PBEsol+DMFT gives WTiS2Se2 in R3m a long-time d-shell moment in the paramagnet (maximum over sites) of 0.088 μ_B, a maximum instantaneous local moment of a d shell of 1.484 μ_B and a mass enhancement factor of 1.083.

PBEsol+DMFT predicts that orthorhombic VSi2 in Cmcm has a long-time d-shell moment in the paramagnet (maximum over sites) of 0.221 μ_B, a maximum instantaneous local moment of a d shell of 1.824 μ_B and a mass enhancement factor of 1.217.

PBEsol+DMFT gives rhombohedral Y2Ru3Pt in R-3m a long-time d-shell moment in the paramagnet (maximum over sites) of 0.159 μ_B, a maximum instantaneous local moment of a d shell of 1.557 μ_B and a mass enhancement factor of 1.213.

PBEsol+DMFT gives hexagonal MoTe2 a long-time d-shell moment in the paramagnet (maximum over sites) of 0.000 μ_B and a maximum instantaneous local moment of a d shell of 1.793 μ_B.

PBEsol+DMFT gives Co3InN in Pm-3m a long-time d-shell moment in the paramagnet (maximum over sites) of 0.554 μ_B, a maximum instantaneous local moment of a d shell of 1.496 μ_B and a mass enhancement factor of 2.161.

PBEsol+DMFT predicts that MnFe2Pt3 in P2/m (on the lattice of MnFe2Ni3) has a long-time d-shell moment in the paramagnet (maximum over sites) of 1.105 μ_B, a maximum instantaneous local moment of a d shell of 2.284 μ_B and a mass enhancement factor of 1.987.

PBEsol+DMFT predicts that tetragonal Nb2Pt in I4/mcm has a long-time d-shell moment in the paramagnet (maximum over sites) of 0.130 μ_B, a maximum instantaneous local moment of a d shell of 1.750 μ_B and a mass enhancement factor of 1.112.

PBEsol+DMFT predicts that Nb2CuCS2 in P3m1 (at 5 GPa) has a long-time d-shell moment in the paramagnet (maximum over sites) of 0.073 μ_B, a maximum instantaneous local moment of a d shell of 1.674 μ_B and a mass enhancement factor of 1.063.

PBEsol+DMFT predicts that cubic WRu2Zn in Fm-3m (pressure: 2.5 GPa) has a long-time d-shell moment in the paramagnet (maximum over sites) of 0.000 μ_B, a maximum instantaneous local moment of a d shell of 1.460 μ_B and a mass enhancement factor of 1.065.

PBEsol+DMFT gives tetragonal NiCoS2 in P-4m2 (+1.5% strain along [100], no Poisson relaxation) a long-time d-shell moment in the paramagnet (maximum over sites) of 0.511 μ_B, a maximum instantaneous local moment of a d shell of 1.621 μ_B and a mass enhancement factor of 1.539.

PBEsol+DMFT predicts that tetragonal SrRhAl4Si2 in P4/mmm has a long-time d-shell moment in the paramagnet (maximum over sites) of 0.000 μ_B, a maximum instantaneous local moment of a d shell of 1.071 μ_B and a mass enhancement factor of 1.005.

PBEsol+DMFT predicts that tetragonal FeAlGe in P4/nmm has a long-time d-shell moment in the paramagnet (maximum over sites) of 0.249 μ_B, a maximum instantaneous local moment of a d shell of 1.658 μ_B and a mass enhancement factor of 1.331.